Computed values

Compound, Functional, Remark, Thermochemical reaction threshold ΔE(0 K) [eV]
gas-phase dissociative ionization e⁻ + B(NMe2)2 → B(NMe2) + NMe2⁺ + 2 e⁻, B2GP-PLYP-D3(BJ)//ωB97X-D3(BJ), "not checked against measurements; a ground state's spin is unsure; the ion is taken intact, though it has a lower isomer", 12.14